At the r2SCAN on r2SCAN+rVV10 geometries level, a free-standing (110) slab of tetragonal (P42/nmc) Hf0.5Zr0.5O2 with 6 cation layers (orientation referred to a 3.6 Å × 3.6 Å × 5.2 Å cell, cation planes alternately Hf and Zr, 2 surface O replaced 1:1 with NH per 26 Å² on each face) (remark: not checked against measurements) shows a bulk energy of the parent phase with respect to monoclinic P21/c bulk of 114.1 meV per cation.
At the r2SCAN on r2SCAN+rVV10 geometries level, a free-standing (011) slab of polar orthorhombic (Pca21) HfO2 with 6 cation layers (bulk P ∥ c, clean slab) (remark: not checked against measurements) shows a bulk energy of the parent phase with respect to monoclinic P21/c bulk of 61.7 meV per cation.
According to HSE06 on r2SCAN+rVV10 geometries, a free-standing (101) slab of tetragonal (P42/nmc) ZrO2 with 2 cation layers ((a, b, c) = (3.6, 3.6, 5.2) Å for indexing, 2:1 F-for-O exchange on both faces, 4 O replaced per face per 45 Å² cell) (remark: not checked against measurements) has a bulk energy of the parent phase with respect to monoclinic P21/c bulk of 95.3 meV per cation.